Calculated properties

| formula | case | theory | remark | impurity segregation energy at the most favourable site with respect to a substitutional lattice site in bulk CoSi₂ (negative = exothermic) [eV] |
|---|---|---|---|---|
| Cu substitution for Si at the Si-terminated CoSi₂(111) ∥ N-terminated wurtzite AlN(000-1) CSL interface | area per solute 1.10 nm², supercell with 9:13 surface cells, rotation angle 13.9°, in-plane strains in AlN of 0.7% and 0.7% | GGA-PBEsol | not checked against measurements; an idealized interface, with no sites tried inside the AlN | -1.11 |